Simulation summary

Formula, Symmetry, Case, Method, Remark, Result
SnGe2Se2Te, P3m1, "(11-20) surface, 6.2 Å film", PBE, -, average distance from each atom to its closest neighbor 2.609 Å; z_max − z_min of the slab's atomic positions 4.259 Å; minimum interatomic distance 2.358 Å
rhombohedral Mn2STe(11-20) surface, R3m, 6.3 Å film, PET-OMat-S (machine-learned potential), -, surface energy 0.29 J m-2
monoclinic hafnium titanate(010) surface, P21/m, 7.7 Å film, PBEsol, -, EA 3.63 eV
Sc4COCl4, -, "C(Cl)× (site 1 of 2) in a sheet, 20-atom cell, from the pure elements", PW91, doubtful: it includes the strain energy of another functional's geometry, defect formation enthalpy ΔHf 5.17 eV